crystal  space group  functional  result  measured
Fe₂O₂BrF  P2₁/m  r2SCAN+rVV10  density ρ 4.41 g cm⁻³; signed distance to the hull of all other phases (positive above) 51 meV/atom; crystal binding energy relative to isolated atoms 4.64 eV per atom  -
C11b MoSi₂  -  r2SCAN meta-GGA  density ρ 6.30 g cm⁻³; signed distance to the hull of all other phases (positive above) -147 meV/atom; crystal binding energy relative to isolated atoms 5.45 eV per atom; total DOS at the Fermi energy 0.07 per eV per atom  density = 6.2 g/cm³ (tetragonal, 293 K)
Cs2BaOsO6  Fm-3m  r2SCAN meta-GGA  density ρ 6.26 g cm⁻³; signed distance to the hull of all other phases (positive above) -19 meV/atom; crystal binding energy relative to isolated atoms 4.68 eV per atom  -
orthorhombic LiInSe₂  -  r2SCAN+rVV10  density ρ 4.48 g cm⁻³; signed distance to the hull of all other phases (positive above) -72 meV/atom; crystal binding energy relative to isolated atoms 3.44 eV per atom  density = 4.47 g/cm³ (orthorhombic)